At the transition-state theory on optB88-vdW//r2SCAN+rVV10 (no better than guessing on published processes) level, the initial uptake of bis(cyclopentadienyl)dimethylhafnium with no inhibitor on bare Cu(111) versus methylated amorphous SiO2 (a model of SiOCH), with 2.8 Si-CH3 and 1.4 OH per nm² (precursor pressure of 10 Pa) (remark: r2SCAN+rVV10 missed its lab check on sticking probabilities; first steps on ideal surfaces, not a film's selectivity; one patch of a glass that a learned potential made; the limits are for a further step that takes 1 s or no time; the slab may have a lower form; this approach missed its lab check on selectivity; uptake on Cu(111) may be too high) shows a log10 uptake-rate ratio, Cu(111) over SiOCH, at 150 °C (lower bound) of -8.1, a log10 uptake-rate ratio, Cu(111) over SiOCH, at 250 °C (lower bound) of -6.1, a log10 uptake-rate ratio, Cu(111) over SiOCH, at 350 °C (lower bound) of -4.7, an upper limit of log10(R_Cu(111)/R_SiOCH) for uptake at 150 °C of -4.2, an upper limit of log10(R_Cu(111)/R_SiOCH) for uptake at 250 °C of -3.2 and an upper limit of log10(R_Cu(111)/R_SiOCH) for uptake at 350 °C of -2.5.